Calculations on a-InGaZnO4 with interstitial F (fluoride site at q = -1, bond lengths F–Ga 1.88 Å, F–In 2.49 and 2.56 Å, Fermi level at the CBM, relative to ½F2) with HSE06 (relaxed in HSE06) (remark: a learned potential made the glass; not checked against measurements; one site in one model) yield a formation energy (charge -1) of -2.89 eV.
Calculations on a C atom (in C4H11HfN2; bonded to 2 H, N and Hf) of the adsorbed product of the step O-Hf(NMe2)3* → O-Hf(NMe2)(NMeCH2)* + HNMe2 (earlier: Hf(NMe2)4 binds at O-H and loses NMe2 as HNMe2) on OH-terminated m-HfO2(-111) (terminal OH: 2.3 nm⁻², bridging OH: 2.3 nm⁻²) (adsorbate coverage of 0.76 per nm²) with HSE06 ΔSCF on r2SCAN+rVV10 geometries (remark: not checked against measurements; the product may have lower forms) yield a core-level C 1s binding-energy shift (relative to C bonded to 3 H and N in gaseous Hf(NMe2)4) of -2.35 eV.
With rev-vdW-DF2//r2SCAN+rVV10, we obtain for the etch step (*O)2SiF2 + CH3F(g) → (*O)SiF3 + *OCH3 (CH3F breaking the Si-O back bond; once the site has reacted with 1 HF) on α-cristobalite SiO2(101) with 4.9 single silanols per nm² (1.63 nm² cell) (remark: r2SCAN+rVV10 missed its lab check on barriers) an activation barrier (from the adsorbed state) of 2.47 eV, a transition-state energy (relative to the separated reactants) of 2.04 eV and a reverse barrier of 2.28 eV.
With RPBE//r2SCAN+rVV10, we obtain for the reaction Mo(MeCp)(CO)2(NO) → Mo(MeCp)(CO)(NO)* + CO* (Mo(MeCp)(CO)2(NO) = dicarbonyl(methylcyclopentadienyl)(nitrosyl)molybdenum) on Ru (0001), bare (surface cell area 1.01 nm²) (remark: r2SCAN+rVV10 missed its lab check on barriers; a structure isn't fully relaxed) an activation barrier (from the adsorbed state) of 0.38 eV and a transition-state energy (relative to the separated reactants) of -1.21 eV.
Calculations on the W-doped Σ5 (001) twist grain boundary of bcc Mo (solute in place of Mo, solute density per area 1.01 nm⁻²) with r2SCAN (remark: the solute's site lies off the boundary plane) yield a shortest W-Mo distance of 2.69 Å, a Bader charge of the W solute of -0.16 e and an expansion normal to the boundary, relative to the clean one of 0.00 Å.
With r2SCAN, we obtain for an O atom (bonded to 3 In; 3.87 Å from the defect) at interstitial H (charge +1; as a hydroxyl; nearest metals In at 2.6 Å, In at 2.7 Å, In at 2.7 Å, In at 2.8 Å and In at 3.0 Å) in indium zinc oxide (amorphous, 5 In per 1 Zn) (remark: such values missed their lab check; a learned potential made the glass) a quadrupole coupling C_Q of ¹⁷O of 3.44 MHz and a field-gradient asymmetry η of 0.81.